DFT results

At the r2SCAN meta-GGA level, Al-site vanadium in alpha-Al2O3 [R-3c] (net spin 1 μB at charge +1 and 2 μB at charge 0) (remark: such energies were too low in their lab check) shows a vertical emission energy if radiative (electron capture at charge +1) of 3.72 eV, a vertical photoionization energy (electron release from charge 0) of 6.01 eV, a vertical emission energy if radiative (hole capture at charge 0) of 1.14 eV and a vertical photoionization energy (hole release from charge +1) of 3.43 eV.